Relaxed structures from a DFT study of interstitial O in ZrO2 (P21/c)

They can include metastable forms, forms that only their symmetry keeps from distorting, and reference structures, such as a clean host or a free molecule. Many lattices were held, and may come from another functional. Learned potentials proposed many of the starting structures, and made any amorphous part.

A supercell with the defect (49 O and 24 Zr atoms, charge -2), relaxed in r2SCAN:
73
Lattice="-6.0151 5.2249 5.2704 -6.0151 -5.2249 5.2704 3.43 0 10.5114" pbc="T T T"
O -3.492 0.912 3.465
Zr -1.762 -0.214 3.774
Zr -4.688 -2.831 4.159
Zr -4.697 2.396 4.164
O -2.96 -1.725 4.484
O -1.105 1.264 5.126
O -5.793 -1.278 5.383
O -0.58 -1.32 5.368
O -5.778 3.934 5.411
O -3.933 -3.475 6.081
O -3.949 1.748 6.11
Zr -2.182 -2.386 6.383
Zr -2.182 2.808 6.418
Zr 0.38 0.074 6.712
Zr -5.121 0.195 6.779
O -3.403 -0.879 7.045
O -6.712 -3.891 7.763
O -6.706 1.317 7.792
O -1.529 1.334 7.785
O -6.25 -1.357 8.005
O -1.122 -1.335 8.013
O -6.208 3.881 8.03
O 0.884 0.876 8.604
O -4.407 -4.335 8.708
O -4.439 0.726 8.701
O -9.523 0.887 8.705
Zr -7.821 -0.236 9.006
Zr -2.616 -0.202 8.981
Zr 2.519 -0.294 9.051
Zr -5.577 -2.802 9.436
Zr -5.54 2.326 9.374
O -3.68 3.162 9.418
O -3.799 -1.771 9.679
O -8.993 -1.736 9.744
O -7.165 1.251 10.407
O -1.949 1.258 10.404
O -6.671 -1.256 10.638
O -1.504 -1.244 10.654
O -3.764 4.921 11.07
O -4.804 1.678 11.245
O 0.407 1.662 11.267
O -4.908 -3.288 11.396
Zr -3.075 -2.383 11.611
Zr -3.181 2.936 11.557
Zr -11.108 0.228 12.069
Zr -6.016 0.22 12.057
Zr -0.848 0.242 12.053
O -9.382 -0.836 12.346
O -4.225 -0.818 12.323
O 0.846 -0.916 12.471
O -4.577 3.7 12.912
O -2.399 -3.854 13.025
O -7.544 1.349 13.037
O -2.381 1.383 13.03
O -7.059 -1.338 13.276
O -1.923 -1.327 13.28
O -1.952 3.934 13.27
O -5.196 0.918 13.953
Zr -3.498 -0.203 14.24
Zr -8.741 -0.23 14.387
Zr -6.427 -2.857 14.636
Zr -6.337 2.459 14.656
O -4.669 -1.745 14.942
O -4.794 3.689 15.297
O -7.888 1.347 15.635
O -2.809 -3.969 15.666
O -2.84 1.277 15.658
O -7.416 -1.308 15.885
O -5.609 1.687 16.602
Zr -3.945 -2.403 16.868
Zr -3.95 2.854 16.967
Zr -6.885 0.224 17.275
O -5.156 -0.92 17.609

A supercell with the defect (49 O and 24 Zr atoms, charge -2), relaxed in HSE06:
73
Lattice="-6.0151 5.2249 5.2704 -6.0151 -5.2249 5.2704 3.43 0 10.5114" pbc="T T T"
O -3.478 0.934 3.439
Zr -1.764 -0.214 3.766
Zr -4.683 -2.831 4.157
Zr -4.692 2.394 4.165
O -2.969 -1.705 4.499
O -1.094 1.268 5.108
O -5.802 -1.281 5.392
O -0.591 -1.317 5.375
O -5.793 3.933 5.42
O -3.921 -3.493 6.06
O -3.935 1.727 6.087
Zr -2.183 -2.385 6.382
Zr -2.184 2.813 6.416
Zr 0.387 0.081 6.704
Zr -5.113 0.196 6.781
O -3.41 -0.9 7.064
O -6.697 -3.891 7.75
O -6.694 1.315 7.783
O -1.522 1.337 7.779
O -6.261 -1.355 8.014
O -1.13 -1.347 8.024
O -6.223 3.877 8.037
O 0.891 0.885 8.588
O -4.397 -4.319 8.692
O -4.424 0.744 8.682
O -9.51 0.905 8.687
Zr -7.826 -0.239 9.004
Zr -2.613 -0.208 8.976
Zr 2.507 -0.299 9.059
Zr -5.572 -2.801 9.435
Zr -5.542 2.318 9.377
O -3.695 3.163 9.439
O -3.806 -1.751 9.696
O -9.007 -1.714 9.764
O -7.154 1.249 10.4
O -1.932 1.251 10.393
O -6.682 -1.257 10.646
O -1.512 -1.248 10.663
O -3.773 4.923 11.055
O 0.417 1.649 11.249
O -4.804 1.673 11.242
O -4.898 -3.294 11.378
Zr -3.078 -2.374 11.611
Zr -3.193 2.946 11.557
Zr -11.103 0.233 12.069
Zr -6.014 0.221 12.063
Zr -0.845 0.248 12.052
O -4.234 -0.831 12.343
O -9.397 -0.855 12.368
O 0.839 -0.928 12.475
O -4.567 3.726 12.902
O -2.381 -3.844 13.016
O -7.532 1.349 13.028
O -2.37 1.385 13.025
O -7.071 -1.338 13.283
O -1.933 -1.318 13.289
O -1.963 3.942 13.283
O -5.192 0.927 13.941
Zr -3.501 -0.204 14.241
Zr -8.755 -0.24 14.394
Zr -6.427 -2.858 14.636
Zr -6.349 2.441 14.664
O -4.678 -1.731 14.959
O -4.794 3.672 15.292
O -7.886 1.338 15.634
O -2.796 -3.967 15.656
O -2.823 1.274 15.651
O -7.431 -1.312 15.893
O -5.603 1.669 16.587
Zr -3.95 -2.401 16.865
Zr -3.957 2.852 16.964
Zr -6.884 0.224 17.281
O -5.166 -0.937 17.628

A supercell with the defect (49 O and 24 Zr atoms, charge -2), relaxed in PBEsol:
73
Lattice="-6.0151 5.2249 5.2704 -6.0151 -5.2249 5.2704 3.43 0 10.5114" pbc="T T T"
O -3.485 0.919 3.454
Zr -1.759 -0.218 3.773
Zr -4.688 -2.838 4.159
Zr -4.701 2.387 4.165
O -2.965 -1.718 4.488
O -1.103 1.265 5.121
O -5.794 -1.279 5.384
O -0.583 -1.318 5.368
O -5.782 3.933 5.415
O -3.923 -3.484 6.073
O -3.941 1.738 6.099
Zr -2.176 -2.379 6.381
Zr -2.18 2.815 6.417
Zr 0.387 0.079 6.713
Zr -5.122 0.202 6.779
O -3.407 -0.888 7.053
O -6.707 -3.889 7.76
O -6.704 1.316 7.79
O -1.525 1.334 7.784
O -6.253 -1.356 8.006
O -1.12 -1.339 8.012
O -6.213 3.879 8.033
O 0.888 0.878 8.602
O -4.4 -4.33 8.703
O -4.43 0.737 8.692
O -9.516 0.893 8.697
Zr -7.821 -0.245 9.004
Zr -2.613 -0.21 8.978
Zr -5.579 -2.808 9.434
Zr -5.547 2.319 9.376
O -3.693 3.169 9.433
O -3.804 -1.762 9.685
O -9.001 -1.729 9.752
O -7.162 1.248 10.406
O -1.95 1.259 10.402
O -6.674 -1.257 10.64
O -1.506 -1.242 10.652
O -3.76 4.927 11.069
O -4.805 1.678 11.247
O 0.408 1.661 11.262
O -4.9 -3.291 11.386
Zr -3.073 -2.374 11.61
Zr -3.184 2.945 11.554
Zr -11.109 0.234 12.07
Zr -6.018 0.225 12.058
Zr -0.853 0.251 12.052
O -4.231 -0.824 12.33
O -9.391 -0.848 12.358
O 0.844 -0.914 12.467
O -4.574 3.71 12.906
O -2.394 -3.849 13.027
O -7.542 1.35 13.036
O -2.38 1.384 13.031
O -7.063 -1.338 13.279
O -1.925 -1.326 13.279
O -1.954 3.934 13.273
O -5.193 0.918 13.949
Zr -3.497 -0.211 14.241
Zr -3.493 4.925 14.323
Zr -8.739 -0.236 14.387
Zr -6.432 -2.864 14.637
Zr -6.341 2.446 14.657
O -4.673 -1.744 14.947
O -4.791 3.678 15.289
O -7.89 1.345 15.636
O -2.804 -3.97 15.666
O -2.836 1.273 15.658
O -7.419 -1.307 15.886
O -5.608 1.684 16.597
Zr -3.945 -2.397 16.867
Zr -3.951 2.86 16.968
Zr -6.89 0.23 17.277
O -5.161 -0.923 17.614

A supercell with the defect (49 O and 24 Zr atoms, charge -2), relaxed in RPBE:
73
Lattice="-6.0151 5.2249 5.2704 -6.0151 -5.2249 5.2704 3.43 0 10.5114" pbc="T T T"
O -3.509 0.885 3.497
Zr -1.758 -0.22 3.779
Zr -4.69 -2.835 4.159
Zr -4.699 2.392 4.165
O -2.947 -1.751 4.465
O -1.114 1.258 5.139
O -5.781 -1.271 5.376
O -0.571 -1.322 5.365
O -5.765 3.937 5.403
O -3.951 -3.447 6.108
O -3.966 1.774 6.137
Zr -2.183 -2.384 6.386
Zr -2.179 2.809 6.418
Zr 0.378 0.072 6.717
Zr -5.124 0.201 6.779
O -3.387 -0.849 7.02
O -6.728 -3.888 7.771
O -6.719 1.32 7.8
O -1.534 1.332 7.788
O -6.238 -1.361 7.998
O -1.115 -1.331 8.01
O -6.194 3.882 8.025
O 0.881 0.868 8.616
O -4.418 -4.351 8.719
O -4.454 0.705 8.723
O -9.539 0.862 8.732
Zr -7.817 -0.24 9.007
Zr -2.617 -0.202 8.984
Zr -5.582 -2.808 9.434
Zr -5.542 2.327 9.375
O -3.672 3.157 9.391
O -8.976 -1.763 9.72
O -3.787 -1.796 9.655
O -7.176 1.249 10.415
O -1.961 1.262 10.409
O -6.66 -1.253 10.633
O -1.498 -1.239 10.651
O -3.764 4.923 11.07
O -4.803 1.682 11.248
O 0.398 1.675 11.287
O -4.918 -3.276 11.414
Zr -3.175 2.937 11.549
Zr -3.075 -2.384 11.61
Zr -11.112 0.233 12.067
Zr -6.017 0.223 12.056
Zr -0.851 0.243 12.057
O -9.367 -0.811 12.316
O -4.213 -0.802 12.302
O 0.852 -0.904 12.465
O -4.576 3.684 12.915
O -2.412 -3.859 13.029
O -7.555 1.35 13.044
O -2.39 1.384 13.034
O -7.047 -1.339 13.272
O -1.915 -1.336 13.275
O -1.938 3.926 13.261
O -5.203 0.907 13.971
Zr -3.493 -0.205 14.239
Zr -3.485 4.927 14.314
Zr -8.735 -0.227 14.377
Zr -6.427 -2.862 14.634
Zr -6.336 2.46 14.658
O -4.659 -1.759 14.923
O -4.794 3.697 15.299
O -7.892 1.349 15.636
O -2.819 -3.97 15.67
O -2.855 1.28 15.663
O -7.403 -1.302 15.877
O -5.618 1.704 16.625
Zr -3.941 -2.398 16.867
Zr -3.945 2.861 16.969
Zr -6.886 0.226 17.273
O -5.144 -0.903 17.59
